compound	method	Eb (lowest direct exciton) [eV]	n_BSE(589 nm)
wurtzite BeS	HSE06+BSE	0.506	2.429